Simulation summary

amorphous InGaZnO4 generated with a cooling rate of 3 K/ps, O atom (bonded to 2 In and 1 Ga; 2.57 Å from the defect) at interstitial H (charge +1; as a hydroxyl; nearest metals Zn at 2.4 Å, In at 2.6 Å, In at 2.7 Å, Zn at 2.9 Å and Zn at 3.0 Å) / HSE06 on r²SCAN geometries (remark: such values missed their lab check; a learned potential made the glass) / quadrupole coupling C_Q of ¹⁷O: 5.91 MHz